First-principles data

bare Ir(111), C atom (in C2H6N; bonded to 3 H and N; one of 2 alike) of reacted ZrCp(NMe2)3 (split into C9H17N2Zr (on Ir) and C2H6N (on Ir)), coverage 0.98 per nm² / r2SCAN ΔSCF on r2SCAN+rVV10 geometries (remark: its lab check passed, but had no case like this; other products may be lower) / Fermi-referenced C 1s XPS binding energy calibrated to a single measured peak 285.07 eV